First-principles data

Calculations on LiLaAsH (P-6m2, hexagonal) with r²SCAN yield a formation energy of -1.21 eV/atom.

Calculations on K2Au3Tl (Pmma) with LDA yield a net magnetic moment of 0.00 μB/atom.

Calculations on KBrO3 (R3m, rhombohedral) with r²SCAN yield a formation energy of -0.62 eV/atom. When it is measured, the formation enthalpy is -360.2 kJ/mol (298 K).

Calculations on Na2Pd3O4 (Immm, orthorhombic) with r²SCAN yield a density of 6.49 g/cm³, an energy above competing phases of -5 meV/atom and a cohesive energy of 3.86 eV/atom. In the lab, it shows a density of 6.5 g/cm³ (orthorhombic, X-ray density, X-ray diffraction).

Calculations on PbGa2SiS6 (P1) with r²SCAN yield an electronic permittivity of 6.04.

With r²SCAN, we obtain for KSCl5 (C2, monoclinic) a volume of 26.6 Å³/atom.

With r²SCAN, we obtain for LiScAl6 (Fm-3m, cubic) a density of 2.66 g/cm³, an energy above competing phases of 12 meV/atom, a cohesive energy of 3.67 eV/atom and a states at Fermi level of 0.32 per eV per atom.

Calculations on ZrCu4Ag (F-43m, cubic) with linear response in PBEsol yield an electron-phonon coupling λ of 0.48.